DFT results

Interstitial Ti in 3C-SiC (F-43m) was studied in r2SCAN with HSE06 band edges (remark: a lower state may be missing; an unsure finite-size correction; such peaks were too low in GaN), where its free-to-bound emission peak (radiative hole capture, initial q = +2) equals 1.05 eV.
Zn at the Ga position in β-Ga2O3 (C2/m) (Wyckoff position 4i, 4-fold coordinated by O, average bond length 1.85 Å) was studied in r2SCAN with HSE06 band edges + a polaron self-interaction correction (remark: such peaks were too low in GaN; this method missed its lab check on levels), where its emission peak energy for radiative electron capture in charge state 0 equals 1.64 eV.
An interstitial W atom in LiNbO3-type LiTaO3 was studied in r2SCAN with HSE06 band edges (remark: a lower state may be missing; an unsure finite-size correction; the guest may have taken a host atom's site; such peaks were too low in GaN), where its free-to-bound emission peak (radiative hole capture, initial q = +5) equals 1.93 eV.
Within r2SCAN with HSE06 band edges + a polaron self-interaction correction, H at the O position in ferroelectric orthorhombic ZrO2 (4a site, nearest neighbours 3 Zr + 1 O, d_avg = 2.23 Å) (remark: the carriers may be the host's own; a charge may not be stable; such peaks were too low in GaN; this method missed its lab check on levels) is found to have a free-to-bound emission peak (radiative hole capture, initial q = 0) of 3.94 eV.